| Compound | Space group | Case | Functional | Volume change [%] |
|---|---|---|---|---|
| hexagonal MoWP2Br2 | No. 187 | at 0.5 GPa | rev-vdW-DF2 | -0.770 |
| rhombohedral HgPbSSe | No. 160 | at 1 GPa | rev-vdW-DF2 | -2.609 |
| rhombohedral ZrAl2BaO6 | No. 155 | at 4.5 GPa | DFT (PBEsol) | -2.427 |
| tetragonal lead zirconate titanate 50/50 (Pb2ZrTiO6) | No. 123 | at 5 GPa | DFT (PBEsol) | -2.635 |
| tetragonal Hg3PbSeTe3 | No. 123 | at 4.5 GPa | DFT (PBEsol) | -6.694 |
| tetragonal Sn3HfSe8 | No. 115 | at 8 GPa | PBE+D3(BJ) | -11.59 |
| hexagonal Al5CuAg4 | No. 187 | at 1.5 GPa | DFT (PBEsol) | -1.308 |
| rhombohedral Cu3InO2 | No. 166 | at 7.5 GPa | DFT (PBEsol) | -9.588 |
| trigonal LaSbIn2O6 | No. 164 | at 6 GPa | DFT (PBEsol) | -3.854 |
| tetragonal yttrium orthotantalate (YTaO4) | No. 115 | at 7.5 GPa | DFT (PBEsol) | -3.623 |
| tetragonal Mo4Ru | No. 139 | at 3 GPa | DFT (PBE) | -1.142 |
| SrCuHfO4 | I4mm | at 10 GPa | DFT (PBEsol) | -5.679 |
| In2SbBi | P4mm | at 1.5 GPa | PBE+D3(BJ) | -3.320 |
| rhombohedral AuNaC2N2 | No. 148 | at 2.5 GPa | DFT (r2SCAN) | -8.595 |
| rhombohedral GaV3Ta3Ge | No. 146 | at 20 GPa | DFT (PBEsol) | -8.349 |
| tetragonal tungsten(VI) sulfide (WS3) | No. 129 | at 1.5 GPa | PBE+D3(BJ) | -5.363 |